Simulation summary

ThTe (Pm-3m) (face: (1 0 0), rich: Th) was studied in r2SCAN+rVV10, where its surface energy of the lowest termination of (100) at the Th-rich limit equals 0.91 J/m² and its work function of the lowest termination of (100) at the Th-rich limit equals 5.01 eV.